formula, space group, method, average volume per atom [Å3/atom]
LiNbTeO5, P21, DFT-r2SCAN, 13.7
LiNiF₄, Cmmm, DFT-r2SCAN, 10.0
NaGaSn₂, C222₁, r²SCAN+rVV10, 26.5
BaAgAu, P-6m2, DFT-r2SCAN, 28.9